DFT results

* monoclinic NiLa4Sb in P2_1/m, No. 11: r2SCAN EFG tensor eigenvalue V_zz for Ni 5.78 ×10²¹ V/m², electric field gradient asymmetry η at the nickel nucleus 0.70, magnitude of the Ni quadrupole coupling constant 22.7 MHz, highest NQR transition frequency for Ni 12.2 MHz, EFG tensor eigenvalue V_zz for Sb -8.37 ×10²¹ V/m², electric field gradient asymmetry η at the antimony nucleus 0.22
* monoclinic AuYBaTe3 in P2_1/m, No. 11: r2SCAN+rVV10 EFG tensor eigenvalue V_zz for Au 3.47 ×10²¹ V/m², electric field gradient asymmetry η at the gold nucleus 0.74, magnitude of the Au quadrupole coupling constant 46.0 MHz, highest NQR transition frequency for Au 25.0 MHz
* monoclinic AuAs2 in C2/c, No. 15: r2SCAN EFG tensor eigenvalue V_zz for Au 33.7 ×10²¹ V/m², electric field gradient asymmetry η at the gold nucleus 0.15, magnitude of the Au quadrupole coupling constant 446 MHz, highest NQR transition frequency for Au 224 MHz
* monoclinic IrAg3F6 in P2_1/c, No. 14: r2SCAN EFG tensor eigenvalue V_zz for Ir 3.05 ×10²¹ V/m², electric field gradient asymmetry η at the iridium nucleus 0.30, magnitude of the Ir quadrupole coupling constant 60.2 MHz, highest NQR transition frequency for Ir 30.5 MHz
* rhombohedral Al4Pt2Ru in R-3m, No. 166: r2SCAN EFG tensor eigenvalue V_zz for Pt -5.73 ×10²¹ V/m², electric field gradient asymmetry η at the platinum nucleus 0.00
* hexagonal SnAuTi4N2 in P-6m2, No. 187: r2SCAN EFG tensor eigenvalue V_zz for Au -34.2 ×10²¹ V/m², electric field gradient asymmetry η at the gold nucleus 0.00, magnitude of the Au quadrupole coupling constant 453 MHz, highest NQR transition frequency for Au 226 MHz
* Rb2AuSb in Cmcm: r2SCAN+rVV10 EFG tensor eigenvalue V_zz for Au -49.7 ×10²¹ V/m², electric field gradient asymmetry η at the gold nucleus 0.07
* BaMg2Pt2 in I4/mmm: r2SCAN EFG tensor eigenvalue V_zz for Pt -22.6 ×10²¹ V/m², electric field gradient asymmetry η at the platinum nucleus 0.00
* tetragonal PtPdCo2Ge2 in P4mm, No. 99: r2SCAN EFG tensor eigenvalue V_zz for Pt -16.3 ×10²¹ V/m², electric field gradient asymmetry η at the platinum nucleus 0.20
* orthorhombic IrRu5Tc2 in Amm2, No. 38: r2SCAN EFG tensor eigenvalue V_zz for Ir -4.86 ×10²¹ V/m², electric field gradient asymmetry η at the iridium nucleus 0.16, magnitude of the Ir quadrupole coupling constant 96.0 MHz, highest NQR transition frequency for Ir 48.2 MHz
* monoclinic AuK3O3 in P2_1/c, No. 14: r2SCAN EFG tensor eigenvalue V_zz for Au 22.1 ×10²¹ V/m², electric field gradient asymmetry η at the gold nucleus 0.36, magnitude of the Au quadrupole coupling constant 292 MHz, highest NQR transition frequency for Au 149 MHz
* BiAuS2 in R-3m: r2SCAN+rVV10 EFG tensor eigenvalue V_zz for Au -48.3 ×10²¹ V/m², electric field gradient asymmetry η at the gold nucleus 0.00